DFT results

At the PW91 level, Sb [#221] (remark: doubtful) shows a density of states within about 0.2 eV of the Fermi energy of 0.516 states/eV per atom.
According to DFT (PBE), Co3Ti3GeSi2 [#189] (-1.6% (0001) biaxial strain) has a density of states within about 0.2 eV of the Fermi energy of 0.703 states/eV per atom, a strain energy per atom of 6.693 meV atom⁻¹ and a half-trace of the in-plane stress tensor (compression negative) of -4.800 GPa.
At the PW91 level, TiTa [P-6m2] shows a density of states within about 0.2 eV of the Fermi energy of 1.439 states/eV per atom and a mean Fermi velocity ⟨v_F⟩ of 3.312 10⁵ m/s.
At the PW91 level, Mg2CdZnSe4 [P4/mmm] (remark: doubtful) shows a density of states within about 0.2 eV of the Fermi energy of 0.110 states/eV per atom.
At the DFT-LDA level, SrSbP [#129] (+2.4% (001) biaxial strain) (remark: doubtful: the k-mesh, or the interpolation on it, may be too coarse) shows a density of states within about 0.2 eV of the Fermi energy of 0.111 states/eV per atom.
According to DFT-LDA, rock-salt TiN [#225] (+2.4% biaxial (111) strain at constant perpendicular cell length) has a density of states within about 0.2 eV of the Fermi energy of 0.435 states/eV per atom and a mean Fermi velocity ⟨v_F⟩ of 6.834 10⁵ m/s.
According to vdW-DF, SiSCl2 [#12] (same cell size and shape as SiSBr2) (remark: doubtful) has a density of states within about 0.2 eV of the Fermi energy of 0.412 states/eV per atom.
At the DFT (PBE) level, InGa2Bi3 intermetallic [#156] shows a density of states within about 0.2 eV of the Fermi energy of 0.136 states/eV per atom.
According to DFT (PBEsol), Si5C3Ge2 [#119] (-1.6% (001) biaxial strain) has a density of states within about 0.2 eV of the Fermi energy of 0.234 states/eV per atom and a half-trace of the in-plane stress tensor (compression negative) of -3.431 GPa.
At the revTPSS level, Cr3GaB4 [Pmmm] (+2.4% biaxial strain in the (001) plane) shows a density of states within about 0.2 eV of the Fermi energy of 0.554 states/eV per atom, a strain energy per atom of 16.16 meV atom⁻¹ and a half-trace of the in-plane stress tensor (compression negative) of 12.39 GPa.
At the r2SCAN meta-GGA level, eta-Sn4Au [#68] (-0.5% (001) biaxial strain) shows a density of states within about 0.2 eV of the Fermi energy of 0.400 states/eV per atom, a strain energy per atom of 0.467 meV atom⁻¹ and a half-trace of the in-plane stress tensor (compression negative) of -0.572 GPa.
At the DFT-LDA level, LaSc intermetallic [#123] (-1% (001) biaxial strain) shows a density of states within about 0.2 eV of the Fermi energy of 1.036 states/eV per atom and a mean Fermi velocity ⟨v_F⟩ of 4.063 10⁵ m/s.